AgMnF3 (silver manganese fluoride) (R-3) by r2SCAN+U (remark: the magnetic order is undecided) => max. atomic moment 4.24 μ_B, magnetic polarization J 0.79 T, E(lowest non-FM order) − E(FM) -0.2 meV per magnetic atom